Simulation summary

We ran r2SCAN+rVV10 on the reaction Zn-O-H* + InMe3 → Zn-O-InMe2* + CH4 (next cycle's ligand exchange; following O-H* + ZnMe2 → O-ZnMe* + CH4 and then O-ZnMe* + H2O → O-Zn(OH)* + CH4; the grafted Zn is bonded to one O and one OH of the surface) on α-cristobalite SiO2(101) slab with 4.9 single Si–OH groups per square nanometer of surface (1.63 nm² surface cell) and found that its saddle-point distance R(H···C) of the bond formed in the reaction is 1.48 Å, its saddle-point distance R(In···O) of the bond formed in the reaction is 2.32 Å, its saddle-point distance R(O···H) of the bond broken in the reaction is 1.18 Å, its saddle-point distance R(In···C) of the bond broken in the reaction is 2.44 Å and its lower limit on ν_i of the TS imaginary mode is 1064 cm^-1.